Boltzmann equation in PET-MAD, on a structure that the potential relaxed and DFT didn't gives Pt2TiO6 (space group Pnnm, #58) (temperature: 300) an off-diagonal fraction κ_OD/κ_L at 300 K (phonon Boltzmann transport, MLFF) of 2.64 %, a four-phonon scattering fraction for heat-carrying phonons at 300 K (BTE, MLIP) of 6.7 %, a κ-weighted median phonon MFP (MLIP, BTE, 300 K) of 66.2 nm, a 300 K lattice thermal conductivity (LTC) along a from the Peierls–Boltzmann equation using a machine-learned potential of 13.19 W/(m·K), a κ_L along b at 300 K (BTE, MLIP) of 16.50 W/(m·K) and a κ_L along c at 300 K (MLIP-BTE) of 35.87 W/(m·K).

r2SCAN+rVV10 predicts that Ge3Te2 (space group P-3m1) has a K_0 of 49 GPa.

r2SCAN predicts that the (10-11) surface plane of Nb9Ge2Sb (space group P-3c1, #165) has a vacuum work function of 3.71 eV.

r2SCAN gives the (110) surface plane of WGe2 (space group I4/mmm, #139) a specific surface energy of 1.85 J/m².

r2SCAN with independent particles and HSE06's gap, at 589 nm gives Zn2BeO3 (space group Imm2, #44) an optical birefringence at λ = 589 nm (provided ħω is below the direct bandgap) of 0.026 and a refractive index n at 589 nm (below the direct band gap) of 1.89.

Boltzmann equation in the hybrid HSE06 predicts that AlN (temperature: 300) has an average κ_L at 300 K (HSE06, BTE) of 333.31 W/(m·K), a lowest principal lattice thermal conductivity (LTC) at 300 K from an HSE06 phonon BTE calculation of 312.17 W/(m·K), an anisotropy factor κ_lat(max)/κ_lat(min) at T = 300 K from the BTE with the HSE06 hybrid functional of 1.10, an average phonon linewidth as a percentage of frequency at 300 K from a BTE calculation at the HSE06 level of 0.19 % and a proportion of lattice thermal conductivity due to interband phonon tunnelling at 300 K (Boltzmann transport, HSE06) of 0.03 %. When it is measured, the thermal conductivity is 2.5 W/(cm K) (single crystal, 300 K, grown by sublimation).

HSE06 predicts that YTa3S6 (space group P6322, #182) has an E_form of -1.58 eV per atom.

r2SCAN predicts that BIBO (BiB3O6) has a G of 32 GPa and a Young modulus of 79 GPa.